Crystal	System	Method	Remark	Result
thermal Ru ALD (Ru(acac)2(CO)2 + N2O) on Ru(0001)	doses: 10 Pa for 2 s then 100 Pa for 10 s, with 5 s purges, acac: acetylacetonate	a mean-field microkinetic model on optB88-vdW//rev-vdW-DF2 (worse than guessing on published processes)	this model missed its lab check; the model has no sink for the precursor's carbon, so any that stays limits growth; self-limited growth	net Ru gain per ALD cycle at a substrate temperature of 300 °C 2.3 atoms/nm²; net Ru gain per ALD cycle at a substrate temperature of 400 °C 2.8 atoms/nm²
thermal ALD of RuSi on Ru/Si-terminated CsCl-type RuSi(110) from Ru(chd)(CO)3, then SiH2I2	doses: 10 Pa for 2 s then 100 Pa for 10 s, with 5 s purges, chd: 1,3-cyclohexadiene	a mean-field microkinetic model on RPBE//rev-vdW-DF2 (worse than guessing on published processes)	this model missed its lab check; growth from the precursor alone may be false; the model has no sink for the precursor's carbon, so any that stays limits growth; some by-products' volatility is assumed; no growth of RuSi; that may be false, as this functional puts deposition too far uphill	net Ru gain per ALD cycle at a substrate temperature of 100 °C 0.00 atoms/nm²; net Si gain per ALD cycle at a substrate temperature of 100 °C 0.00 atoms/nm²; net Ru gain per ALD cycle at a substrate temperature of 200 °C 0.00 atoms/nm²; net Si gain per ALD cycle at a substrate temperature of 200 °C 0.00 atoms/nm²; net Ru gain per ALD cycle at a substrate temperature of 300 °C 0.00 atoms/nm²; net Si gain per ALD cycle at a substrate temperature of 300 °C 0.00 atoms/nm²